We ran r2SCAN-D4/SMD//B3LYP-D4 on the aqueous oxidation of the Si-Si bond of SiH3-SiH3 (a cluster model of silicon) by H2O2 (4 further explicit waters, etchant at 1 mol/L, multistep oxidation) (remark: this method missed its lab check) and found that its Gibbs energy of the reactant complex relative to the separated reactants (25 °C) is 28.5 kJ/mol, its Gibbs energy of the intermediate relative to the separated reactants (with the bond whole, 25 °C) is 84.4 kJ/mol, its Gibbs energy of the second transition state relative to the separated reactants (Si-O forms, Si-Si breaks, O-O breaks and H transfer, 25 °C) is 81.2 kJ/mol and its Gibbs energy of the product complex relative to the separated reactants (25 °C) is -465.4 kJ/mol.
We ran ωB97M-V//r2SCAN+rVV10 on the reaction GeH2(g) + Cl* → GeH2Cl* (insertion in a surface bond) at a surface Ge atom on Cl-terminated Ge(001)-(2×1) (2.56 nm² cell) (remark: not checked against measurements; a barrierless path may exist; a lower path may exist) and found that its activation barrier (largest rise from a minimum to a saddle) is 0.06 eV.
When a defect pair of a phosphorus dopant on a silicon site and an yttrium dopant on a zirconium site in ZrSiO₄ (space group I4₁/amd) (charge +1, spin 1/2, about Cs symmetry, nucleus: P with 4 O at 1.53 to 1.54 Å, part of the defect, 5.29 Å from the atom with the most spin) is calculated with PBEsol on HSE06 geometries, the net spin on the atom (in its Voronoi cell) is 0.000 electrons.
When the gas-phase addition reaction between Nb((CH₃)₃CN)(N(CH₃)₂)3 and BCl₃ that gives Nb(BCl₂NC(CH₃)₃)(N(CH₃)₂)3Cl is calculated with transition-state theory with Eckart tunneling on ωB97M-V//ωB97X-D3(BJ) (remark: not checked against measurements; overstated, as the saddle lies below the reactants; may be far slower at low pressure), the log10 of the reaction probability per collision (100 °C, high-pressure limit) is -5.4, the log10 of the reaction probability per collision (200 °C, high-pressure limit) is -5.6, the log10 of the reaction probability per collision (300 °C, high-pressure limit) is -5.6 and the log10 of the reaction probability per collision (400 °C, high-pressure limit) is -5.7.
When Si dangling bond back-bonded to two Si and one O near the HfSiO₄/Si(001) interface (0.7 Å into the Si from interface 1, the upper (001) face of Si against HfSiO4, total charge 0, reaction: Si• + H2 → Si-H + H) is calculated with HISS (remark: one path at one site in one model; the same calculation in HSE06 missed its lab check), the reaction energy from separated reactants to separated products is 0.91 eV.
When the reaction Ta(NMe2)5 → Ta(NMe2)4* + NMe2* (dissociative adsorption) on bare anatase TiO2(101) (1.16 nm² cell) is calculated with r2SCAN+rVV10 (remark: not checked against measurements), the adsorption energy before reaction (negative if bound) is -1.52 eV, the reaction energy (from the separated reactants to the product) is -1.58 eV and the reaction energy (from the separated reactants to the product, at the best site found) is -2.68 eV.
When S on O's site next to Sn on Hf's site in monoclinic HfO2 (space group P21/c) (charge +1, spin 1/2, on the O site with 3 Hf at a mean 2.08 Å, about C1 symmetry, nucleus: Hf with 6 O at 2.03 to 2.23 Å and 1 S at 2.82 Å, 2.82 Å from the atom with the most spin) is calculated with PBEsol on HSE06 geometries (remark: this charge is never the stable one; the isotropic part lacks core polarization), the isotropic ¹⁷⁷Hf hyperfine coupling a is 7.58 MHz and the axial ¹⁷⁷Hf hyperfine coupling b (A∥ = a + 2b) is 4.04 MHz.
We ran RPBE on rescaled r2SCAN geometries on a free-standing 4.94 nm thick (110) film of W (space group Im-3m) (22 atomic layers) and found that its density of states at the Fermi level is 0.494 states/(eV atom).
When a gold dopant on a gallium site in cubic GaP (charge +1, spin 3/2, about Td symmetry, nucleus: P with 4 Ga at 2.36 to 2.37 Å, 5.95 Å from the atom with the most spin, mean of 12 alike) is calculated with DD-PBE0 on HSE06 geometries (remark: the ground state is unsure; the isotropic part lacks core polarization), the isotropic ³¹P hyperfine coupling a is 9.60 MHz and the axial ³¹P hyperfine coupling b (A∥ = a + 2b) is 5.29 MHz.
When an O vacancy with 2 N in place of 2 O beside it near the interface of monoclinic HfO2(001) on amorphous SiO2 (0.7 Å into the monoclinic HfO2 from interface 1) is calculated with TASK (remark: one site in one model; a metastable level in HSE06; involves a charge at which two N have bonded as N2 or its anion; the defect moves or rebonds away from this site; the same calculation in HSE06 missed its lab check), the transition level above valence band of monoclinic HfO2 (+5/+4) is 1.67 eV.
We ran r2SCAN on a defect pair of an aluminum dopant on a gallium site and beryllium in an interstitial position in hexagonal GaN (charge +2, Cs symmetry, local vibrational mode: the 9th highest of 10 found about its light atoms, in a phonon gap) (remark: its lab check passed, but had no case like this; further local modes may be missing) and found that its harmonic wavenumber is 359 cm-1.
When HCOOH* → CHOH* + O* on Ru(0001) with 0.6 p-cymene molecules per nm² preadsorbed (1.59 nm² cell, cymene: p-cymene) is calculated with r2SCAN+rVV10//rev-vdW-DF2 (remark: the same calculation in rev-vdW-DF2 missed its lab check on clean surfaces' barriers; an adsorbed state may be short-lived), the reverse activation barrier from the separately adsorbed products is 1.19 eV.
We ran HSE06-D3(BJ)//r2SCAN+rVV10 on the reaction Hf(Me2amd)* + F* + H(Me2amd)(g) → Hf(Me2amd)2* + HF(g) (Me2amd = N,N'-dimethylacetamidinate) at a top Hf atom (originally bonded to 6 F) on amorphous form of HfF₄ (1.39 nm² cell) (remark: not checked against measurements; a state may be metastable; one site of one small amorphous model) and found that its reaction energy of the ligand's uptake is 0.65 eV.
We ran HSE06 on a defect pair of a germanium dopant on an aluminum site and a nitrogen self-interstitial in wurtzite AlN (charge -1, spin 1/2, about Cs symmetry, nucleus: Ge with 4 N at 1.79 to 2.03 Å, part of the defect and with the most spin) (remark: this charge is never the stable one; the isotropic part lacks core polarization) and found that its isotropic ⁷³Ge hyperfine coupling a is -401 MHz and its axial ⁷³Ge hyperfine coupling b (A∥ = a + 2b) is -14.0 MHz.
When a bilayer of GaSe-type In2SSe (S-In-In-Se from the bottom) in AbbA BccB stacking (sites lettered from the bottom, anions in capitals) is calculated with r2SCAN+rVV10, the interlayer spacing between the facing atomic planes is 3.068 Å, the interlayer shear mode of rigid layers is 13.8 cm-1 and the interlayer breathing mode of rigid layers is 24.3 cm-1.
When gaseous WCl5(py)⁻ (anion of: pentachloro(pyridine)tungsten) is calculated with ωB97M-V//ωB97X-D3(BJ), the ground-state spin multiplicity is 3.
When a C atom (bonded to H, 2 C and Hf) of intact adsorbed HfCp(NMe2)3 on clean Ir(111) (coverage 0.98 per nm²) is calculated with PBEsol ΔSCF on r2SCAN+rVV10 geometries (remark: its lab check passed, but had no case like this; partly dissociated, with a bond stretched by over 18%), the core-level C 1s binding energy (from the Fermi level, calibrated to one measured line) is 283.78 eV.
When F-43m AlSb containing 2.7×10²⁰ cm⁻³ of Cd_Al defects (1.56% of Al sites) (periodic array of neutral dopants, at the undoped r2SCAN+rVV10 lattice, no spin-orbit coupling) is calculated with r2SCAN (remark: the same calculation in HSE06 missed its lab check), the optical effective mass (undoped host with as many holes in rigid bands) is 0.400 m_e and the unscreened plasma energy (undoped host with as many holes in rigid bands) is 0.960 eV.
We ran harmonic transition-state theory on r2SCAN+rVV10//rev-vdW-DF2 on the reaction Si₂H₆* → SiH₃SiH₂* + H* on Si-terminated tetragonal WSi₂(112) precovered with 4.0 N(CH₃)₂ per nm² (1.24 nm² cell) (remark: the same calculation in rev-vdW-DF2 missed its lab check on clean surfaces' barriers) and found that its log10 of the forward rate constant in s⁻¹ (200 °C) is 5.3, its log10 of the forward rate constant in s⁻¹ (300 °C) is 6.3, its log10 of the forward rate constant in s⁻¹ (400 °C) is 7.1, its log10 of the backward rate constant in s⁻¹ (300 °C, per site at unit coverages) is 0.9 and its log10 of the reaction probability per collision from the gas (300 °C, if the layer doesn't block it) is -6.2.
We ran HSE06 on r2SCAN geometries on an O atom (bonded to 3 In at 2.06 to 2.15 Å) in amorphous indium gallium zinc oxide with an atomic ratio of In:Ga:Zn = 3:2:1 (defect-free, quenched sample 8) (remark: such values missed their lab check; a learned potential made the glass) and found that its quadrupole coupling C_Q of ¹⁷O is -4.69 MHz.
When (001)-oriented polar orthorhombic HfO₂ (space group Pca2_1) between short-circuited oxygen-terminated RuO₂(100) electrodes (8 cation planes thick, rutile RuO2 strained to fit the film, abrupt single-domain model, polarization counted from cubic fluorite, polarized from bottom to top, with one O moved from the film's outermost layer into the electrode at the bottom interface, one per 79 Å², neutral cell, planes counted from the interface that the polarization points away from) is calculated with r2SCAN+rVV10 (remark: not checked against measurements; an electrode reconstructed), the density of states at the Fermi level in cation plane 1 is 0.056 per eV per cation, the density of states at the Fermi level in cation plane 2 is 0.0040 per eV per cation, the density of states at the Fermi level in cation plane 3 is 0.00040 per eV per cation, the density of states at the Fermi level in cation plane 4 is 3e-05 per eV per cation, the density of states at the Fermi level in cation plane 5 is 1.6e-05 per eV per cation and the density of states at the Fermi level in cation plane 6 is 0.00018 per eV per cation.
When a Hf atom (bonded to 5 O at 1.94 to 2.55 Å and 1 S at 2.92 Å; 2.0 Å from the defect's centre; 1.4 Å into the amorphous HfO2 from the interface) at an O dangling bond (backed by two Hf) (charge -1; 1.2 Å into the amorphous HfO2 from the interface) in a stack of amorphous HfO2 on monolayer MoS2 is calculated with r2SCAN ΔSCF on HSE06+D3(BJ) geometries (remark: atoms' shifts narrowly missed their lab check; one small model of the interface; the frozen core made Hf's shifts 21% too large in test molecules), the core-level Hf 4f binding-energy shift (relative to the same atom without the defect) is -0.68 eV.
When a recoiling N atom in Si₂N₂O (sinoite structure, axes c < b < a, bonded to 3 Si, 200-atom cell at 0 K, kicked along [-0.82 0.89 1], 38° from pointing at a bonded neighbour, on a line that passes 1.0 Å from the O atom 2.5 Å ahead) is calculated with r2SCAN molecular dynamics, the greatest kinetic energy of any other atom (after a recoil of 11.9 eV) is 1.8 eV, the greatest kinetic energy of any other atom (after a recoil of 14.3 eV) is 2.1 eV, the greatest kinetic energy of any other atom (after a recoil of 17.2 eV) is 3.4 eV, the greatest kinetic energy of any other atom (after a recoil of 18.8 eV) is 2.9 eV and the greatest kinetic energy of any other atom (after a recoil of 20.6 eV) is 2.8 eV.
We ran HSE06 on r2SCAN geometries on Fe on In's site at the P core of the 30° Shockley partial in InP (space group F-43m) (Burgers vector 1/6⟨112⟩, line along ⟨110⟩, glide plane (111), core structure: glide set, with its core atoms paired along the line, one defect per 16.7 Å of line) (remark: the same calculation in r2SCAN missed its lab check in Si; includes the potential of a charged line, which depends on the cell) and found that its binding energy to the dislocation (positive if they attract, charge -1) is 0.36 eV.
When Ir on Ag's site at the coherent twin boundary on (111) in Ag (space group Fm-3m) (relative to its site in the bulk) is calculated with PBEsol on rescaled r2SCAN geometries (VASP) (remark: not checked against measurements), the site energy (0.0 Å from the fault's middle, in hexagonal stacking) is 0.042 eV and the site energy (2.4 Å from the fault's middle, in cubic stacking) is 0.024 eV.
We ran HSE06 on Al on Ge's site next to Y on Ge's site in α-quartz GeO2 (space group P3121) (charge -1, spin 1/2, about C1 symmetry, nucleus: Ge with 4 O at 1.72 to 1.75 Å, 3.09 Å from the atom with the most spin) (remark: the isotropic part lacks core polarization) and found that its principal ⁷³Ge hyperfine value (smallest in size) is 0.35 MHz, its principal ⁷³Ge hyperfine value (middle in size) is 0.55 MHz and its principal ⁷³Ge hyperfine value (largest in size) is 0.58 MHz.
When the (11-20)-plane 180° domain wall of wz-Al₀.₈₃₃Mg₀.₀₈₃Hf₀.₀₈₃N (the armchair inversion boundary, one random arrangement of 240 sites) is calculated with r2SCAN on r2SCAN+rVV10 geometries (remark: not checked against measurements), the wall energy is 255 mJ/m² and the mean barrier for the wall to move one step, held flat is 234 mJ/m².
When outward diffusion of H at the Si/Ti-terminated TiSi(210) surface (axes b < c < a, 1.0 H atoms/nm², from its most stable site 2.15 to 4.3 Å deep to that up to 2.15 Å deep) is calculated with r2SCAN+rVV10 on rescaled rev-vdW-DF2 geometries (remark: not checked against measurements), the overall barrier (without zero-point energy) is 0.67 eV.
We ran r2SCAN on Zn on C's site in C (space group Fd-3m) (net spin 3 μB at charge +1 and 2 μB at charge 0) (remark: the spin is unsure; this method missed its lab check) and found that its transition level above valence band (+1/0) is 0.56 eV and its transition level below conduction band (+1/0) is 3.80 eV.
When a chlorine dopant on an oxygen site in monoclinic ZrO₂ (space group P2₁/c) (charge 0, at a 3-fold site of O, C1 symmetry, atom: the defect's Cl, with 3 Zr and 9 O as neighbours) is calculated with RPBE at r2SCAN's lattice, the single-atom (Einstein) wavenumber (stiffest axis, with all other atoms held) is 423 cm-1.
When H transfer to the surface, AlH₃(N(CH₃)₃)* → AlH₂(N(CH₃)₃)* + H*, on Al-terminated NiAl(100) is calculated with optB88-vdW//rev-vdW-DF2 (remark: this method puts whole depositions too far uphill), the reaction energy (each species adsorbed separately) is 0.06 eV.
We ran HSE06 on a defect pair of a hafnium dopant on a silicon site and a phosphorus dopant on a silicon site in α-quartz SiO₂ (space group P3₂21) (charge 0, spin 1/2, about C1 symmetry, nucleus: P with 4 O at 1.58 to 1.73 Å, part of the defect and with the most spin) (remark: this charge is never the stable one; the isotropic part lacks core polarization) and found that its principal ³¹P hyperfine value (smallest in size) is 3275 MHz, its principal ³¹P hyperfine value (middle in size) is 3310 MHz and its principal ³¹P hyperfine value (largest in size) is 3736 MHz.